First-principles data

Formula & Symmetry & Functional & ΔE$_{f}$ [eV/atom] \\
\hline
Fe$_{2}$CoPt$_{6}$ & Fmmm, orthorhombic & r2SCAN meta-GGA & -0.29 \\